Computed values

r2SCAN gives Tl2UO4 in Cmce a volume of 19.0 Å³/atom.